Calculated properties

At the r²SCAN level, zinc hydroxyfluoride (Zn(OH)F) (Cc, No. 9) shows a density of 3.25 g/cm³.

According to r²SCAN+U, NaSrFeF6 (P3, No. 143) has a density of 3.92 g/cm³ and an energy above competing phases of 24 meV/atom.

According to r²SCAN, Lu2NiSn6 (Cmmm, No. 65) (spin-restricted) has a density of 8.86 g/cm³, a cohesive energy of 4.05 eV/atom and a states at Fermi level of 0.313 per eV per atom.

According to r²SCAN+rVV10, Sr2SnSe4 (Fd-3m, No. 227) has a density of 4.56 g/cm³, an energy above competing phases of 154 meV/atom and a cohesive energy of 4.00 eV/atom.

At the r²SCAN level, Na11Hg2Cd2 (P-3m1, No. 164) shows a density of 3.47 g/cm³, an energy above competing phases of 26 meV/atom, a cohesive energy of 1.08 eV/atom and a states at Fermi level of 0.43 per eV per atom.

At the r²SCAN level, KLiGa2As2 (P-6m2) shows a density of 4.19 g/cm³, an energy above competing phases of 42 meV/atom and a cohesive energy of 2.85 eV/atom.

According to r²SCAN, NaTmTl2 (P4/mmm, No. 123) has a density of 9.74 g/cm³ and a states at Fermi level of 0.508 per eV per atom.

At the r²SCAN+rVV10 level, Ba2ZnI2Cl4 (Fmm2, No. 42) shows a density of 4.25 g/cm³, an energy above competing phases of 178 meV/atom and a cohesive energy of 3.65 eV/atom.